DFT results

Calculations on the elementary step CFO* → CF* + O* on O-covered Ru(0001) with 9.8 preadsorbed O atoms per nm² (supercell area of 1.02 nm²) with RPBE//rev-vdW-DF2 (remark: the barrier may be too high, as the path starts above the reactants' lowest state; the layer rearranges into a higher form than its reference, and a lower one may exist) yield an activation barrier relative to the adsorbed reactant of 1.69 eV, a transition-state energy relative to the separately adsorbed products of 1.57 eV and a change in transition-state energy from the clean surface, with both energies relative to the gas of 1.23 eV. With r²SCAN+rVV10//rev-vdW-DF2, we obtain for splitting of chemisorbed Rh(CH2CHCHCH2) into a rhodium adatom and adsorbed CH2CHCHCH2 on Rh(100) (remark: the same calculation in rev-vdW-DF2 missed its lab check) an activation barrier relative to the adsorbed reactant of 0.25 eV.